First-principles data

compound & case & theory & remark & result \\
\hline
gaseous AsCl3 & name: arsenic trichloride & B2GP-PLYP-D3(BJ)//ωB97X-D3(BJ) & - & VIE 10.74 eV \\
gas-phase dissociation Zn(Me-amd) → Zn + Me-amd & Me-amd: N,N'-dimethylacetamidinato & r2SCAN-D4//ωB97X-D3(BJ) & not checked against measurements & bond strength (BDE, 0 K) 1.24 eV \\
Al-doped rutile TiO2 with 2 Al replacing Ti and 1 O vacancy per 16 formula units & lowest arrangement found, (101) film clamped to the lattice of IrO2, space group Cm, the ideal rutile cell's axes & PBEsol on r2SCAN+rVV10 geometries & not checked against measurements; the rutile cell can't hold a distortion that may lower it; functionals give different space groups; for one orientation of the dopants & mean Born effective charge Z*_aa of O -2.81 e; mean Born effective charge Z*_bb of O -2.69 e; average Born effective charge of O along the c axis -3.44 e \\
zinc blende AlN co-doped with 16.7% Mg and 8.33% V on the cation sites & relaxed lattice parameters and positions (zero stress), one Al36Mg8V4N48 SQS, no configurational averaging & r2SCAN+rVV10 & not checked against measurements; a structure has almost no gap, so the k-mesh may be too coarse & energy relative to the wurtzite phase 108.3 meV per formula unit \\
bare Ru(0001) slab & reaction Ru(tmm)(CO)3 → Ru(tmm)(CO)2* + CO* (Ru(tmm)(CO)3 = tricarbonyl(trimethylenemethane)ruthenium), 10 Pa gas pressure, 1.01 nm² cell & transition-state theory on rev-vdW-DF2//r2SCAN+rVV10 & this method missed its lab check on sticking probabilities; an unconfirmed saddle; the adsorbed molecule has a nearly broken bond; with estimated vibrations & log k (base 10, k in s⁻¹) for the surface reaction from the adsorbed state at 250 °C 10.5 \\
a-In2O3 & In atom (bonded to 6 O; 3.40 Å from the defect) at interstitial H (charge -1; as H on metal; nearest metals In at 1.8 Å, In at 2.0 Å, In at 3.1 Å, In at 3.4 Å and In at 3.4 Å) & r²SCAN & such values missed their lab check, which had only other elements; a learned potential made the glass; usually not the lowest form at this charge; includes a lasting rearrangement of the glass & ¹¹⁵In quadrupolar coupling constant C_Q 76 MHz; quadrupolar asymmetry parameter η_Q 0.45 \\
RhH(PF3)4* dissociation into RhH(PF3)3* and PF3* on P-precovered Rh(111) (5.1 P/nm²) & 1.57 nm² surface supercell & rev-vdW-DF2 & this method missed its lab check on clean surfaces' barriers; the surface itself rearranges & E_TS − E(separately adsorbed products) 2.58 eV \\
9-cation-layer free-standing (110) slab of NaCl-type ZnO (Fm-3m) & zero adsorbate coverage & r2SCAN+rVV10 & this method missed its lab check & Δd_1,2/d_bulk (cation layers counted from the surface, average of both surfaces) -14.2 %; Δd_2,3/d_bulk (cation layers counted from the surface, average of both surfaces) 8.5 %; Δd_3,4/d_bulk (cation layers counted from the surface, average of both surfaces) -3.0 %; Δd_4,5/d_bulk (cation layers counted from the surface, average of both surfaces) 1.0 % \\